Calculated properties

crystal	space group	case	theory	DOS near EF (about ±0.2 eV) [states/eV per atom]
intermetallic MgHfZn (100) surface	P4/nmm	9.6 Å film	PBEsol	0.614